First-principles data

DFT-r2SCAN predicts that La2Ir3AuSb4 (lanthanum iridium gold antimonide) in P-4m2 has a zz component of the La electric-field-gradient tensor in its principal axis system of -1.90 ×10²¹ V/m², a quadrupole asymmetry parameter for lanthanum of 0.48, a La quadrupolar coupling magnitude of 9.46 MHz and a highest nuclear quadrupole resonance frequency of lanthanum of 1.98 MHz.
DFT-r2SCAN gives CaCr2As2 in I4/mmm a zz component of the Ca electric-field-gradient tensor in its principal axis system of -0.72 ×10²¹ V/m², a quadrupole asymmetry parameter for calcium of 0.00, a Ca quadrupolar coupling magnitude of 0.712 MHz, a highest nuclear quadrupole resonance frequency of calcium of 0.153 MHz, a zz component of the Cr electric-field-gradient tensor in its principal axis system of 2.33 ×10²¹ V/m² and a quadrupole asymmetry parameter for chromium of 0.00.
r2SCAN+rVV10 gives HfCuCsTe2S in Cmcm a zz component of the Cs electric-field-gradient tensor in its principal axis system of 9.45 ×10²¹ V/m², a quadrupole asymmetry parameter for cesium of 0.07, a Cs quadrupolar coupling magnitude of 0.784 MHz, a highest nuclear quadrupole resonance frequency of cesium of 0.168 MHz, a zz component of the Cu electric-field-gradient tensor in its principal axis system of 3.12 ×10²¹ V/m² and a quadrupole asymmetry parameter for copper of 0.70.
DFT-r2SCAN predicts that Li3TlRh2O6 (lithium thallium rhodium oxide) in C2/m has a zz component of the Tl electric-field-gradient tensor in its principal axis system of 14.2 ×10²¹ V/m², a quadrupole asymmetry parameter for thallium of 0.02, a zz component of the Rh electric-field-gradient tensor in its principal axis system of 0.44 ×10²¹ V/m² and a quadrupole asymmetry parameter for rhodium of 0.76.
DFT-r2SCAN gives intermetallic Ca4LaAg5 in P4/mmm a zz component of the La electric-field-gradient tensor in its principal axis system of -6.80 ×10²¹ V/m², a quadrupole asymmetry parameter for lanthanum of 0.00, a La quadrupolar coupling magnitude of 33.9 MHz and a highest nuclear quadrupole resonance frequency of lanthanum of 7.25 MHz.
DFT-r2SCAN predicts that Ag2Au9Sb (silver gold antimonide) in P4/mmm has a zz component of the Ag electric-field-gradient tensor in its principal axis system of 0.25 ×10²¹ V/m², a quadrupole asymmetry parameter for silver of 0.00, a zz component of the Sb electric-field-gradient tensor in its principal axis system of 8.73 ×10²¹ V/m², a quadrupole asymmetry parameter for antimony of 0.00, a Sb quadrupolar coupling magnitude of 115 MHz and a highest nuclear quadrupole resonance frequency of antimony of 34.4 MHz.
r2SCAN+rVV10 gives RbSrInCl6 (rubidium strontium indium chloride) in P-31c a zz component of the Rb electric-field-gradient tensor in its principal axis system of -0.012 ×10²¹ V/m², a quadrupole asymmetry parameter for rubidium of 0.00, a Rb quadrupolar coupling magnitude of 0.038 MHz, a highest nuclear quadrupole resonance frequency of rubidium of 0.019 MHz, a zz component of the Sr electric-field-gradient tensor in its principal axis system of 3.20 ×10²¹ V/m² and a quadrupole asymmetry parameter for strontium of 0.00.
r2SCAN+rVV10 predicts that intermetallic Ba4Pd in P2/m has a zz component of the Pd electric-field-gradient tensor in its principal axis system of -3.93 ×10²¹ V/m², a quadrupole asymmetry parameter for palladium of 0.13, a Pd quadrupolar coupling magnitude of 62.7 MHz and a highest nuclear quadrupole resonance frequency of palladium of 18.7 MHz.
DFT-r2SCAN gives CaPdTe (calcium palladium telluride) in P63mc a zz component of the Ca electric-field-gradient tensor in its principal axis system of 0.24 ×10²¹ V/m², a quadrupole asymmetry parameter for calcium of 0.00, a Ca quadrupolar coupling magnitude of 0.235 MHz, a highest nuclear quadrupole resonance frequency of calcium of 0.050 MHz, a zz component of the Pd electric-field-gradient tensor in its principal axis system of 12.2 ×10²¹ V/m² and a quadrupole asymmetry parameter for palladium of 0.00.
r2SCAN+rVV10 predicts that HgNpGeI6 in P312 has a zz component of the Ge electric-field-gradient tensor in its principal axis system of -0.76 ×10²¹ V/m², a quadrupole asymmetry parameter for germanium of 0.01, a Ge quadrupolar coupling magnitude of 3.60 MHz, a highest nuclear quadrupole resonance frequency of germanium of 0.601 MHz, a zz component of the I electric-field-gradient tensor in its principal axis system of -23.5 ×10²¹ V/m² and a quadrupole asymmetry parameter for iodine of 0.65.
r2SCAN+rVV10 predicts that Sc3In2Se6 in C2/m has a zz component of the In electric-field-gradient tensor in its principal axis system of -2.16 ×10²¹ V/m², a quadrupole asymmetry parameter for indium of 0.08, an In quadrupolar coupling magnitude of 40.3 MHz and a highest nuclear quadrupole resonance frequency of indium of 6.72 MHz.
DFT-r2SCAN predicts that Yb4Mg4Fe3H22 (ytterbium magnesium iron hydride) in P-43m has a zz component of the Mg electric-field-gradient tensor in its principal axis system of -0.79 ×10²¹ V/m², a quadrupole asymmetry parameter for magnesium of 0.00, a Mg quadrupolar coupling magnitude of 3.80 MHz, a highest nuclear quadrupole resonance frequency of magnesium of 1.14 MHz, a zz component of the Fe electric-field-gradient tensor in its principal axis system of 0.74 ×10²¹ V/m² and a quadrupole asymmetry parameter for iron of 0.00.